Relaxed structures from a DFT study of the aqueous cleavage of the Si-N bond of Si(CH3)2(NH2)-NHSiH3 (a cluster model of SiCN) by H2PO4⁻; 3 further explicit waters

They can include metastable forms and fragments. Learned potentials proposed many of the starting structures.

The reactants' complex (2 C, 20 H, 2 N, 7 O, 1 P and 2 Si atoms, charge -1, singlet), relaxed in B3LYP-D4 in a continuum of water:
34
pbc="F F F"
C 3.04 1.168 1.339
Si 1.337 1.362 0.645
C 0.861 3.092 0.196
N 0.189 0.936 2.027
N 1.008 0.235 -0.598
Si 1.857 -1.18 -1.103
O -2.35 1.078 1.024
P -2.528 0.042 -0.08
O -4.115 0.044 -0.505
O -2.203 -1.375 0.4
O -1.828 0.42 -1.379
O -1.62 -3.241 -1.488
O -0.258 -1.905 2.157
O -1.409 -1.197 -3.445
H 3.18 1.859 2.185
H 3.801 1.4 0.576
H 3.215 0.142 1.7
H 0.914 3.755 1.074
H 1.54 3.486 -0.578
H -0.167 3.122 -0.199
H 0.239 -0.075 2.271
H 0.345 1.483 2.881
H 0.058 0.322 -0.999
H 1.519 -2.396 -0.312
H 3.317 -0.957 -0.967
H 1.53 -1.462 -2.523
H -4.695 -0.207 0.232
H -0.818 1.077 1.72
H -1.845 -2.59 -0.774
H -1.507 -2.665 -2.272
H 0.411 -2.406 1.667
H -0.978 -1.722 1.489
H -1.562 -0.574 -2.676
H -0.479 -1.071 -3.685

The products' complex (2 C, 20 H, 2 N, 7 O, 1 P and 2 Si atoms, charge -1, singlet), relaxed in B3LYP-D4 in a continuum of water:
34
pbc="F F F"
C -1.441 1 2.226
Si -1.107 0.167 0.617
C -1.156 -1.676 0.646
N -2.484 0.661 -0.505
N 3.361 -0.908 0.677
Si 2.868 -0.762 2.329
O 0.615 -0.384 -2.263
P 0.944 0.932 -1.549
O 2.415 1.106 -1.244
O 0.293 2.136 -2.218
O 0.226 0.815 -0.069
O 1.851 -2.561 -1.132
O -1.841 3.318 -1.231
O -1.922 -0.66 -2.968
H -0.638 0.776 2.945
H -2.394 0.647 2.652
H -1.498 2.093 2.096
H -1.053 -2.092 -0.367
H -0.346 -2.076 1.273
H -2.119 -2.011 1.067
H -3.412 0.465 -0.113
H -2.421 0.161 -1.425
H 4.348 -1.12 0.525
H 3.292 0.499 3.004
H 3.451 -1.899 3.084
H 1.39 -0.823 2.408
H -2.433 1.685 -0.718
H 3.077 -0.15 0.033
H 2.387 -2.111 -0.437
H 1.383 -1.808 -1.571
H -1.571 3.859 -0.474
H -0.99 2.929 -1.597
H -0.942 -0.605 -2.762
H -2.136 -1.604 -2.939

An intermediate (2 C, 20 H, 2 N, 7 O, 1 P and 2 Si atoms, charge -1, singlet), relaxed in B3LYP-D4 in a continuum of water:
34
pbc="F F F"
C 1.529 0.392 -1.857
Si -0.043 -0.273 -1.07
C -0.026 -2.053 -0.47
N -0.508 -0.998 -3.059
N -1.564 0.606 -1.188
Si -2.526 0.986 0.206
O 2.413 0.534 1.697
P 1.116 1.276 1.443
O 0.152 0.391 0.588
O 0.317 1.439 2.834
O 1.263 2.669 0.881
O -0.25 3.327 -1.306
O -0.319 -1.019 3.754
O 2.08 -1.878 2.782
H 2.09 -0.439 -2.317
H 1.29 1.107 -2.661
H 2.196 0.895 -1.144
H -0.166 -2.815 -1.251
H 0.939 -2.248 0.026
H -0.81 -2.191 0.292
H 0.232 -1.617 -3.401
H -0.604 -0.249 -3.751
H -2.117 0.493 -2.036
H -2.086 2.198 0.935
H -2.634 -0.124 1.189
H -3.9 1.257 -0.304
H -1.376 -1.539 -3.084
H 0.047 0.561 3.223
H -0.748 2.493 -1.43
H 0.308 3.134 -0.512
H 0.503 -1.454 3.408
H -1.035 -1.347 3.187
H 1.993 -2.515 2.057
H 2.248 -0.997 2.336

An intermediate (2 C, 20 H, 2 N, 7 O, 1 P and 2 Si atoms, charge -1, singlet), relaxed in B3LYP-D4 in a continuum of water:
34
pbc="F F F"
C 1.453 1.59 -0.705
Si -0.247 0.834 -0.52
C -1.752 1.875 -0.899
N -0.239 0.041 -2.334
N -0.234 1.411 1.501
Si -1.583 0.775 2.484
O 0.687 -2.453 1.441
P 0.195 -2.16 0.026
O 1.333 -2.035 -0.989
O -0.502 -0.691 0.112
O -0.919 -3.096 -0.432
O 2.029 -0.357 2.377
O -2.498 -1.921 -2.249
O 3.662 -1.227 0.144
H 1.808 1.598 -1.746
H 1.441 2.629 -0.337
H 2.185 1.036 -0.1
H -2.643 1.233 -0.995
H -1.963 2.644 -0.143
H -1.608 2.38 -1.868
H -0.105 0.716 -3.091
H -1.105 -0.491 -2.518
H -0.152 2.43 1.569
H -2.781 0.607 1.638
H -1.167 -0.508 3.081
H -1.883 1.753 3.558
H 0.526 -0.646 -2.367
H 0.649 1.018 1.872
H 2.254 -0.5 3.308
H 1.51 -1.17 2.097
H -1.925 -2.404 -1.585
H -2.576 -2.527 -3
H 2.833 -1.537 -0.31
H 3.318 -0.849 0.977
